Within DFT (r2SCAN), monoclinic PdFeAs (Pm) is found to have a crystal density of 8.54 g/cc, an energy above the lowest-energy combination of other phases of 157 meV per atom, a crystal binding energy relative to isolated atoms of 3.96 eV per atom and a N(E_F) of 0.21 per eV per atom.

Within DFT (r2SCAN), orthorhombic Al2FeGe (Pna21) is found to have a formation enthalpy of -0.1 eV per atom.

Within DFT (r2SCAN), orthorhombic ScSi3N5 (Pna21) is found to have a formation enthalpy of -1.3 eV per atom.

Within DFT (r2SCAN), tetragonal RuCa3O5 (P4/mbm) (remark: the magnetic order is undecided) is found to have a total magnetic moment per atom of 0.2 μB per atom.

tetragonal Al2CuFe (P4/mmm) was studied in DFT (r2SCAN), where its atomic volume equals 12 A^3/atom.

tetragonal PdFe4Mn3(110) surface (P4mm) was studied in DFT (r2SCAN), where its surface energy equals 1.9 J/m^2.

Nb12VO12 (Im-3m) was studied in DFT (r2SCAN), where its crystal density equals 7.41 g/cc, its energy above the lowest-energy combination of other phases equals 71 meV per atom, its crystal binding energy relative to isolated atoms equals 6.70 eV per atom and its N(E_F) equals 0.26 per eV per atom.

Within DFT (r2SCAN), SrTaCu2As3 (P2221) is found to have an atomic volume of 21 A^3/atom.

orthorhombic Mn2Ni3MgO8 (Imm2) was studied in r²SCAN+U, where its crystal density equals 5.09 g/cc.

orthorhombic SbTeBr (Pnma) was studied in r²SCAN+rVV10, where its shear modulus of elasticity equals 6 GPa and its elastic modulus equals 17 GPa.

rhombohedral VTiMg2N4 (R-3m) (double counting: following, bands: r2scan, kelvin: 600) was studied in r²SCAN+DMFT at 600 K, paramagnetic, where its energy gap from paramagnetic DMFT equals 0.0 eV, its DMFT mass renormalization equals 1.48, its DMFT electronic specific heat coefficient per formula unit equals 11.5 mJ/(mol K²), its DMFT long-time local moment along one axis in the paramagnetic state, maximum over sites equals 0.42 μ_B and its maximum DMFT instantaneous local moment √⟨m_z²⟩ equals 1.65 μ_B.

Within RPBE against the same mixture relaxed again, Ba3TeS2 (Pnma) (compare: mixture) is found to have a RPBE formation energy with respect to the mixture of competing phases of 37 meV per atom.